Simulation summary

| Compound | Symmetry | Method | Wire-grid PER at 248 nm [dB] | Wire-grid polarizer transmittance at 248 nm [%] |
|---|---|---|---|---|
| Ba2AuCd5 | Amm2 | Meep, on r2SCAN | 12.9 | 39 |